cubic O3Y2 (Ia-3), N_O–H_i center, charge +1, spin 1/2, about C1 symmetry, nucleus: O with 4 Y at 2.17 to 2.35 Å, 4.6 Å from the atom with the most spin
functional: DD-PBE0 on HSE06 geometries
remark: this charge is never the stable one
isotropic ¹⁷O hyperfine coupling a: -2.34 MHz
axial ¹⁷O hyperfine coupling b (A∥ = a + 2b): -1.94 MHz
quadrupole coupling eQVzz/h of ¹⁷O: -0.77 MHz
net spin on the atom (in its Voronoi cell): 0.011 electrons

gaseous MoCl4(NEtMe), name: tetrachloro(ethylmethylamido)molybdenum
functional: binary-encounter-Bethe (BEB) theory on G0W0 levels//ωB97X-D3(BJ)
remark: not checked against measurements
electron-impact ionization rate coefficient (Maxwellian electrons, kT = 2 eV): 7.7e-16 m³/s
electron-impact ionization rate coefficient (Maxwellian electrons, kT = 3 eV): 6.5e-15 m³/s
electron-impact ionization rate coefficient (Maxwellian electrons, kT = 5 eV): 4.2e-14 m³/s
electron-impact ionization rate coefficient (Maxwellian electrons, kT = 10 eV): 2.2e-13 m³/s

one N atom on free-standing monolayer h-BN with a single B vacancy whose 3 rim atoms are replaced by O
functional: RPBE-D3(0) on r2SCAN+rVV10 geometries
remark: barely checked against measurements; a lower state that displaces an atom of the sheet isn't counted
binding energy (at its deepest site, against the free atom, positive if bound): 0.77 eV

otherwise H-passivated Ge(110) surface, reaction F* + H* → HF(g) (recombinative desorption) at two bonded surface atoms (Ge-F and Sn-H), 1.36 nm² cell
functional: r2SCAN+rVV10
remark: not checked against measurements
reaction energy (to the separated products): 1.37 eV
reaction energy (to the adsorbed products, before desorption): 1.04 eV
desorption energy of the gaseous product: 0.33 eV

B4 OZn, vacancy-assisted diffusion of substitutional Cd on Zn sites, path: the lowest for long-range travel, charge -2
functional: r2SCAN
remark: not checked against measurements
migration barrier: 1.09 eV

polar orthorhombic ZrO2 with Sn substituting for 6.25% of the cations, (001) film at -2% biaxial strain, one quasi-random Zr30Sn2O64 cell, uniform polarization reversal with the polar and spacer layers swapping roles
functional: PBEsol
remark: the same calculation in r2SCAN+rVV10 missed its lab check; real films switch at far lower fields
intrinsic coercive field from the path's steepest slope (forward): 11.3 MV/cm
intrinsic coercive field from the path's steepest slope (backward): 11.3 MV/cm

bare TiN(111), ending in Ti, recoil ejection of Ti from the surface, kick along the outward normal to the Ti atom, which has 3 Ti-N bonds to the surface and is outermost, 0.93 nm² cell at 0 K, one trajectory after a recoil of 7.34 eV
functional: r2SCAN molecular dynamics
kinetic energy of the Ti along the normal (at 9.78 fs): 6.29 eV
kinetic energy of the Ti along the normal (at 21.21 fs): 4.73 eV
kinetic energy of the Ti along the normal (at 34.05 fs): 4.03 eV
kinetic energy of the Ti along the normal (at 45.49 fs): 3.53 eV
kinetic energy of the Ti along the normal (at 60.27 fs): 2.97 eV
kinetic energy of the Ti along the normal (at 73.88 fs): 2.30 eV

amorphous gallium zinc oxide with an atomic Ga:Zn ratio of 2:1, O atom (bonded to 1 Ga and 3 Zn; 3.44 Å from the defect) at an O vacancy holding two H (charge +2; as one H on metal and a hydroxyl; the missing O was bonded to 2 Ga and 1 Zn; nearest metals Zn at 1.7 Å, Ga at 1.8 Å, Ga at 3.1 Å, Ga at 3.3 Å and Ga at 3.3 Å)
functional: r2SCAN
remark: such values missed their lab check; a learned potential made the glass; includes a lasting rearrangement of the glass; the sign means little, as η is near 1
quadrupole coupling C_Q of ¹⁷O: 1.73 MHz
field-gradient asymmetry η: 0.96

cuprite Cu2O, point defect Pd_i, in the lowest form on its migration path
functional: PBEsol
remark: a rival form or path lies close; not checked against measurements
lowest principal value of the elastic dipole (positive if it expands the crystal) (charge 0): 1.4 eV
middle principal value of the elastic dipole (positive if it expands the crystal) (charge 0): 2.3 eV
highest principal value of the elastic dipole (positive if it expands the crystal) (charge 0): 7.1 eV

the transition state in the aqueous cleavage of the Ta-N bond of TaO(OH)2-NHTaO(OH)2 (a cluster model of the oxidised surface of a nitride of Ta) by acid hydrolysis with H3O⁺, 3 further explicit waters, etchant at 1 mol/L, hydrolysis; at this point: Ta-N breaks
functional: ωB97M-V/SMD//B3LYP-D4
Ta-N Wiberg bond order (bond to the leaving group): 0.07

sapphire (Al2O3), Zn_Al–H_i center, charge +2, spin 1, about C1 symmetry, nucleus: Al with 6 O at 1.82 to 2.00 Å, 3.25 Å from the atom with the most spin
functional: PBEsol on HSE06 geometries
quadrupole coupling eQVzz/h of ²⁷Al: -2.47 MHz
net spin on the atom (in its Voronoi cell): -0.005 electrons

bare WC(0001), ending in W, ordered monolayer of the carboxylic acid C5H10O2 (R-COOH → RCOO* + ½ H2, R = butyl), 5.47 molecules per nm², 2 per cell
functional: r2SCAN+rVV10 on rev-vdW-DF2 geometries
remark: this kind of calculation missed its lab check; such changes were mostly too negative; a carboxylate has bent over, and binds through its carbon too
change in work function on coating: -1.41 eV

otherwise H-covered Ge(001)-2×1, reaction SiH2Cl* + H* → SiH2* + HCl(g) (elimination from an adsorbed fragment; the group's Cl leaves with the other site's H) at the two atoms of one dimer (Ge-SiH2Cl and Ge-H), 2.56 nm² cell
functional: HSE06-D3(BJ)//r2SCAN+rVV10
remark: not checked against measurements
reaction energy (to the separated products, at the best site found): 2.04 eV

H-covered AlN(0001)-2×2 with N adatoms, reaction B(C2H5)3(g) + H* → B(C2H5)2* + C2H6(g) (exchange with a surface group; the molecule's C atom bonds to the surface group's H atom, and the rest of the molecule stays on the surface) at a surface N adatom, 1.00 nm² cell
functional: rev-vdW-DF2//r2SCAN+rVV10
remark: not checked against measurements; includes a rearrangement of the surface
adsorption energy before reaction (negative if bound): -1.14 eV

gas-phase insertion pathway from TiI4 + SiHCl to Ti(SiHClI)I3
functional: r2SCAN-D4 on a saddle from the learned potential OrbMol-v2
remark: not checked against measurements; DFT didn't confirm this saddle
transition-state electronic energy relative to the separated reactants (singlet path, step 2 of 2): -139.4 kJ/mol

hydroxylated rutile SnO2 (110) surface with terminal and bridging OH densities of 4.7 and 4.7 nm⁻² respectively, reaction O-H* + O-SnI3* → (O)2SnI2* + HI (later ligand exchange; following O-H* + SnI4 → O-SnI3* + HI; the grafted Sn is bonded to one O and one OH of the surface), 1.29 nm² cell
functional: rev-vdW-DF2//r2SCAN+rVV10
remark: not checked against measurements; sensitive to the slab's thickness
reaction energy (to the separated products): 1.27 eV
reaction energy (to the adsorbed products, before desorption): 1.02 eV
desorption energy of the gaseous product: 0.24 eV